## FeCr(BO3)2 (R-3), transition: Curie
r2SCAN disordered spins results
T_C^MFA (disordered spins): 363 K